Calculated properties

ordered In<sub>1.5</sub>Al<sub>0.5</sub>Se<sub>3</sub> in R3
functional: r2SCAN
crystal density: 5.748 g/cm³
avg. NN distance r<sub>NN</sub>: 2.614 Å
a: 6.800 Å
cell length c: 18.29 Å
average distance from the Se site to its 4 nearest neighbors: 2.722 Å

YScV<sub>2</sub>O<sub>8</sub> in I-4
functional: r2SCAN+D3(BJ)-ATM
lowest Γ-point phonon frequency excluding acoustic modes (imaginary reported as negative): 161.9 cm^-1
average high-frequency dielectric constant: 5.073
static refractive index n(0) averaged over directions: 2.252
birefringence (n<sub>e</sub> − n<sub>o</sub>): -0.126

Al<sub>8</sub>AsN<sub>7</sub> in F-43m
functional: PBEsol
bulk modulus B: 168 GPa

MgHfZn4 in P6/mmm
functional: r2SCAN+D3(BJ)-ATM
atomic volume: 16.3 Å³ per atom